First-principles data

Calculations on Pd8AgTe2 (C2/m) with r2SCAN yield a D(E) averaged from about 0.4 eV below to about 0.4 eV above EF of 0.503 states/eV per atom.